DFT (PBEsol) gives ruthenium nickel germanide (RuNi₃Ge₂) [Pmc2₁, orthorhombic] a cell volume per atom of 12 Å3/atom.
MACE-MPA-0 (machine-learned potential) predicts that La3YLu4O12 [Pm] has a cell volume per atom of 14 Å3/atom.
PET-OMat-S (machine-learned potential) predicts that Sc₃Cu₂Al intermetallic [P4/mmm, tetragonal] has a cell volume per atom of 18 Å3/atom.
r2SCAN meta-GGA gives vanadium palladium sulfide (VPdS₂) [P-6m2, hexagonal] a cell volume per atom of 16 Å3/atom.